At the DFT (r2SCAN) level, a Zn atom (bonded to 4 O; 3.52 Å from the defect) at an O vacancy (charge 0; the missing O was bonded to 1 In, 2 Ga and 1 Zn; nearest metals Ga at 1.7 Å, Zn at 1.8 Å, In at 2.4 Å, Ga at 2.5 Å and Ga at 3.4 Å) in amorphous InGaZnO4 of low density (5.53 g/cm³) (remark: such values missed their lab check; a learned potential made the glass) shows a ⁶⁷Zn C_Q of -24.4 MHz and an EFG asymmetry parameter η of 0.59.